First-principles data

gaseous NbF4(NHtBu), name: (tert-butylamido)tetrafluoroniobium by ωB97M-V//ωB97X-D3(BJ) -> contribution of niobium 4d atomic orbitals to the molecular orbital holding the excess electron in the relaxed anion 74 %, contribution of fluorine 2p atomic orbitals to the molecular orbital holding the excess electron in the relaxed anion 14 %, weight of the relaxed anion's excess-electron orbital outside the span of the occupied free-atom shells 8 %, root-mean-square orbital radius r<sub>rms</sub> of the excess electron (relaxed anion) 1.4 Å
Ti5Si3 (P63/mcm), Cd migration by the vacancy mechanism, on Ti's site, paired with a vacancy of Ti by optB86b-vdW on r2SCAN geometries (remark: the same calculation in r2SCAN missed its lab check; an upper bound) -> activation energy of diffusion at a fixed vacancy concentration 2.43 eV
a shorted capacitor of wurtzite Al0.67Sc0.33N (0001) between Pt(111) electrodes, 8 cation planes thick, ordered alloy with zigzag chains of the rarer cation, fcc Pt strained to fit the film, abrupt single-domain model, with Ti in place of the metal of the electrode's first plane at its top interface, polarized toward the top interface, at the interface that the polarization points toward by r2SCAN+rVV10 (remark: not checked against measurements; an electrode reconstructed) -> surface density of contacts between the film's N and the electrode's Ti 3.6 per nm², d<sub>min</sub>(N_film–Ti_electrode) 2.70 Å, average N–Ti contact length (N in the film, Ti in the electrode) 2.70 Å, surface density of contacts between the film's Al and the electrode's Ti 21.7 per nm², d<sub>min</sub>(Al_film–Ti_electrode) 2.77 Å, average Al–Ti contact length (Al in the film, Ti in the electrode) 2.81 Å
ordered GeSe<sub>0.75</sub>S<sub>0.25</sub> (P-1, triclinic), tantalum at the germanium position, chemically ordered alloy, 2i position bonded to 1 sulfur and 2 selenium atoms at 2.53 Å on average, referenced to the pure elemental phases by rev-vdW-DF2 with HSE06 band edges (remark: not checked against measurements) -> midgap formation energy 1.28 eV, stable charge state q at midgap E<sub>F</sub> 1 e